| compound | symmetry | system | functional | result |
|---|---|---|---|---|
| sodium metazirconate(131) slab | No. 15 | - | r²SCAN | VBM depth below vacuum 5.04 eV |
| CuMg2AlTe4 | I-42m | - | r2SCAN+rVV10 | net magnetic moment μ 0.00 Bohr magnetons per atom |
| LaCO | No. 12 | - | r²SCAN | shear modulus of elasticity 27 GPa; elastic modulus 73 GPa |
| Ni5Pt | No. 65 | - | r²SCAN | formation energy from the elements -0.05 eV atom⁻¹ |
| SrTiSi2O7 | No. 63 | - | HSE06 | cell volume per atom 12.6 A^3/atom |
| Na2MgBr4 | Pbam | (111) surface | r2SCAN+rVV10 | VBM depth below vacuum 6.79 eV |
| Hf2TaC3(102) slab | No. 62 | - | r²SCAN | specific surface energy 2.09 J/m² |
| Mg2PtAl | No. 194 | - | r2SCAN+rVV10 | ρ_calc 6.39 g/cm3; formation energy ΔE_cp relative to the most competing phases -67 meV/atom; atomisation energy per atom 4.10 eV atom⁻¹; DOS(E_F) 0.27 per eV per atom |